First-principles data

GGA-PBE run on CoPtPdNi (space group Cmmm) finished: N(E) within ~0.2 eV of EF = 1.254 states/eV per atom, spin polarization near the Fermi level = -61.92 %, maximum spin magnetic moment on a single atom = 1.947 μB
r2SCAN meta-GGA run on MoCoSi (space group P-62m), uniaxial ε_[11-20] = +1.5%, ε⊥ = 0 finished: N(E) within ~0.2 eV of EF = 0.946 states/eV per atom
GGA-PBEsol run on Cd2SeTe (space group P4/mmm), at 1.5 GPa finished: N(E) within ~0.2 eV of EF = 0.366 states/eV per atom, average Fermi velocity = 5.029 10⁵ m/s
rev-vdW-DF2 run on tetragonal CrB, uniaxially strained by -0.5% along [100] finished: N(E) within ~0.2 eV of EF = 0.519 states/eV per atom
GGA-PBEsol run on Ti4Ru5Ni (space group P4/mmm), -0.5% biaxial strain in the (110) plane finished: N(E) within ~0.2 eV of EF = 0.783 states/eV per atom, spin polarization near the Fermi level = -11.84 %, maximum spin magnetic moment on a single atom = 0.583 μB, energy relative to the unstrained structure = 0.929 meV/atom, direction-averaged in-plane stress σip (positive for tension) = -2.155 GPa
GGA-PBEsol run on HfWO4 (space group Cmmm) finished: N(E) within ~0.2 eV of EF = 0.723 states/eV per atom
r2SCAN meta-GGA run on Hf4ZrN5 (space group I4/mmm), +2% biaxial strain in the (001) plane, other dimensions held finished: N(E) within ~0.2 eV of EF = 0.317 states/eV per atom, energy relative to the unstrained structure = 18.80 meV/atom, direction-averaged in-plane stress σip (positive for tension) = 12.61 GPa
GGA-PBE run on Sr2RuNbO6 (space group P4/mmm), +1% uniaxial strain along [001] finished: N(E) within ~0.2 eV of EF = 0.301 states/eV per atom, spin polarization near the Fermi level = -6.58 %, maximum spin magnetic moment on a single atom = 0.460 μB
PW91 run on Co2NiSi6 (space group Immm) finished: N(E) within ~0.2 eV of EF = 0.251 states/eV per atom
GGA-PBE run on V3Co2NiSi3 (space group P3m1) finished: N(E) within ~0.2 eV of EF = 0.534 states/eV per atom, spin polarization near the Fermi level = 20.26 %, maximum spin magnetic moment on a single atom = 0.379 μB
WC run on Ru2Pt (space group R32) finished: N(E) within ~0.2 eV of EF = 1.060 states/eV per atom
RPBE run on Zr2CN (space group R-3m), biaxially strained by -1% in the (0001) plane finished: N(E) within ~0.2 eV of EF = 0.260 states/eV per atom, average Fermi velocity = 8.007 10⁵ m/s, energy relative to the unstrained structure = 3.959 meV/atom, direction-averaged in-plane stress σip (positive for tension) = -5.080 GPa
DFT-LDA run on Fe4Co3Pt (space group P4/mmm), cell parameters taken from Fe4Co3Ni finished: N(E) within ~0.2 eV of EF = 1.122 states/eV per atom, spin polarization near the Fermi level = -66.96 %, maximum spin magnetic moment on a single atom = 2.590 μB
GGA-PBE run on Cu5NiSn2 (space group Pmm2), uniaxial ε_[010] = +1.6%, ε⊥ = 0 finished: N(E) within ~0.2 eV of EF = 0.364 states/eV per atom, energy relative to the unstrained structure = 2.111 meV/atom, axial stress under uniaxial loading (tensile positive) = 2.781 GPa
GGA-PBEsol run on CrFeCo4Ge2 (space group R-3m), cell parameters taken from CrFeRh4Ge2 (remark: doubtful) finished: N(E) within ~0.2 eV of EF = 0.398 states/eV per atom, spin polarization near the Fermi level = 87.29 %
GGA-PBE run on WSi2 (space group Fm-3m) finished: N(E) within ~0.2 eV of EF = 0.766 states/eV per atom, E − E(P6222) = 787.0 meV/atom
GGA-PBEsol run on rock-salt YAs (space group Fm-3m) finished: N(E) within ~0.2 eV of EF = 0.117 states/eV per atom, isotropic shear modulus μ (Hill approximation) = 54.02 GPa, VRH Young's modulus = 133.1 GPa, elastic constant C11 = 200.2 GPa, elastic constant C12 = 24.04 GPa, elastic constant C44 = 38.51 GPa
optB86b-vdW run on NbTaAl6 (space group P4/mmm), at 16 GPa finished: N(E) within ~0.2 eV of EF = 0.135 states/eV per atom
DFT-LDA run on Bi2Se3 (space group Immm) (remark: doubtful) finished: N(E) within ~0.2 eV of EF = 0.569 states/eV per atom
WC run on Sr2TiNbO6 (space group P4/mmm), biaxially strained by -1.5% in the (001) plane finished: N(E) within ~0.2 eV of EF = 0.204 states/eV per atom
GGA-PBEsol run on YAg2P2 (space group I4/mmm) finished: N(E) within ~0.2 eV of EF = 0.377 states/eV per atom
GGA-PBEsol run on Hf2MoCN2 (space group P3m1), biaxially strained by -1.5% in the (0001) plane finished: N(E) within ~0.2 eV of EF = 0.344 states/eV per atom, energy relative to the unstrained structure = 7.645 meV/atom, direction-averaged in-plane stress σip (positive for tension) = -7.086 GPa
vdW-DF-C09 run on CdI2-type PtSe2, cell parameters taken from PtS2 (remark: doubtful: it relaxed to a cell whose proportions differ from the given one's by over 8%) finished: N(E) within ~0.2 eV of EF = 0.286 states/eV per atom, average Fermi velocity = 5.462 10⁵ m/s, isotropic shear modulus μ (Hill approximation) = 62.86 GPa, VRH Young's modulus = 169.5 GPa, elastic constant C11 = 298.8 GPa, elastic constant C12 = 146.2 GPa
PBE+SOC run on ordered ZnS0.5Se0.5 (space group R-3m), cell parameters taken from Sn2SSe (remark: doubtful) finished: N(E) within ~0.2 eV of EF = 0.319 states/eV per atom